{"formula": "GaO6TeY", "sg": "P-31c", "xc": "DFT (r2SCAN)", "formation enthalpy [eV/atom]": -2.25}
{"formula": "AgKO", "sg": "Cmcm", "xc": "DFT (r2SCAN)", "formation enthalpy [eV/atom]": -0.82}
{"formula": "AuTe2Y", "sg": "P-3m1", "xc": "r2SCAN+rVV10", "formation enthalpy [eV/atom]": -0.91}
{"formula": "calciotantite (CaO11Ta4)", "xc": "hybrid DFT (HSE06)", "formation enthalpy [eV/atom]": -3.06}
{"formula": "BaCoO6W", "sg": "P312", "xc": "r2SCAN+U", "formation enthalpy [eV/atom]": -2.09}
{"formula": "Au2InLa", "sg": "Cmcm", "xc": "DFT-PBE", "formation enthalpy [eV/atom]": -0.66}
{"formula": "CaMg3(CO3)4", "sg": "R32", "experimental value": "formation enthalpy -4529.6 kJ/mol (huntite, 298.15 K)", "xc": "DFT-PBE", "formation enthalpy [eV/atom]": -2.09}
{"formula": "CuF8V", "sg": "P2_1", "xc": "r2SCAN+U", "formation enthalpy [eV/atom]": -2.33}